bare Rh(111), surface Rh atom (bonded to 9 Rh, and to N of the adsorbate; 0.2 Å above the adsorbate-free surface's top heavy atom; one of 2 alike) beside the adsorbed product of the step Hf(NMe2)4 → Hf(NMe2)3* + NMe2*, coverage 1.01 per nm² by r2SCAN+rVV10 (remark: the product may have lower forms) -> shortest bond length Rh-Rh 2.60 Å, longest bond length Rh-Rh 2.81 Å, bond length Rh-N (to the adsorbate) 2.16 Å